Computed values

Hf2 Ni1 Ti1 (P4/mmm), (110)-oriented surface, 4.4 Å film
functional: PET-OMat-S (machine-learned potential)
γ_surf: 1.38 J/m^2

MoRhP (Pnma), (010) surface, 3.9 Å film
functional: r2SCAN+rVV10
γ_surf: 2.57 J/m^2

HfCo6Zn5 (Cmmm), (010) surface, 18.2 Å film
functional: MACE-MPA-0 (machine-learned potential)
γ_surf: 1.59 J/m^2

La1 N1 Ni1 Si1 (P4/nmm), (100)-oriented surface, 7.6 Å film
functional: LDA
remark: doubtful: it includes the strain energy of another functional's geometry
γ_surf: 1.79 J/m^2